At the DFT (PBEsol) level, wurtzite GaN with Y on 33.3% of the cation sites ((0001) film at +1% biaxial strain, one quasi-random Ga32Y16N48 cell, uniform polarization reversal through the layered hexagonal structure) (remark: not checked against measurements) shows a barrier height for polarization switching of 267.3 meV per formula unit and a total energy change on polarization reversal with the dopant configuration frozen of 0.0 meV per formula unit.